{"compound": "Cu1 S1 Sc1 Sr1 Te2", "space_group": "Cmcm", "system": "electrons in the conduction band", "method": "r2SCAN+SOC", "remark": "The undoped crystal's own electrons and holes change the coefficient by 10 μV/K or more up to 10¹⁸ per cm³ at 600 K and up to 10¹⁹ at 900 K, and the second set's often at heavier doping and lower temperature too. Those values hang on the gap, and on giving electrons and holes the same relaxation time. r2SCAN usually makes a gap too narrow. HSE06 gives these bands a gap of 0.90 eV", "highest power factor normalised by the relaxation time at 600 K with a Seebeck coefficient of magnitude no less than 100 microvolts per K [×10¹⁰ W/(m K² s)]": 9.7}
{"compound": "F6 Ge2 Zn1", "space_group": "C2/c", "system": "electrons in the conduction band", "method": "HSE06+SOC", "largest ratio of power factor to scattering time at 300 K [×10¹⁰ W/(m K² s)]": 25, "largest ratio of power factor to scattering time at 600 K [×10¹⁰ W/(m K² s)]": 40, "largest ratio of power factor to scattering time at 900 K [×10¹⁰ W/(m K² s)]": 44}